{"formula": "Re2Co3Zn", "sg": "P-3m1", "xc": "BLYP", "remark": "doubtful: it includes the strain energy of another functional's geometry", "formation energy [eV/atom]": 0.18}
{"formula": "PdPt3Al8", "sg": "Pm-3m", "xc": "SevenNet-l3i5 (machine-learned potential)", "formation energy [eV/atom]": -0.85}